According to r2SCAN+SOC, intermetallic Au5Ag (Amm2) has a density of states within about 0.4 eV of the Fermi level of 0.308 states/eV per atom. At the r2SCAN+rVV10 level, a neutral vacant Pd site (site 1 of 5) in intermetallic Pd12NiSn3 (P4/mmm) (32-atom cell) shows a density of states within about 0.4 eV of the Fermi level of 0.605 states/eV per atom, a spin polarisation near the Fermi level of -19.04 %, a net spin moment of the cell of 3.583 μB and a largest spin moment on one atom of 1.087 μB. According to AM05, CaNbO3 (calcium niobium oxide) (R3c) has a density of states within about 0.4 eV of the Fermi level of 0.334 states/eV per atom. At the r2SCAN-L level, a Pb-for-Ta substitution in Ti3Ta2C4 (titanium tantalum carbide) (C2/m) (1 in 6) shows a density of states within about 0.4 eV of the Fermi level of 0.334 states/eV per atom. At the OFR2 level, Ni5Sb2 (P-1) shows a density of states within about 0.4 eV of the Fermi level of 0.761 states/eV per atom. At the HSE12 level, an As-for-O substitution (4-fold site) in güggenite (Cu2MgO3) (1 in 24) shows a density of states within about 0.4 eV of the Fermi level of 0.165 states/eV per atom. According to vdW-DF-C09, neutral H at an interstitial site in VMo2NbS8 (vanadium molybdenum niobium sulfide) (Cm) (24-atom cell) has a density of states within about 0.4 eV of the Fermi level of 0.429 states/eV per atom. At the LDA level, Bi substituting for Sb in MgAgSb (I-4c2) (1 in 8) shows a density of states within about 0.4 eV of the Fermi level of 0.142 states/eV per atom. At the r²SCAN level, a neutral vacant Ge site in Rh2CuGe (rhodium copper germanide) (Fm-3m) (32-atom cell) shows a density of states within about 0.4 eV of the Fermi level of 0.758 states/eV per atom. According to MS-PBEl, a Pb-for-Nb substitution in Cr3Si-type PtNb3 (1 in 24) has a density of states within about 0.4 eV of the Fermi level of 0.945 states/eV per atom. According to r2SCAN+D3(BJ), the neutral P self-interstitial in HfZr3P4 (hafnium zirconium phosphide) (P3m1) (32-atom cell) has a density of states within about 0.4 eV of the Fermi level of 0.396 states/eV per atom. At the optPBE-vdW level, intermetallic Y2RhAl8 (P4/mmm) shows a density of states within about 0.4 eV of the Fermi level of 0.313 states/eV per atom.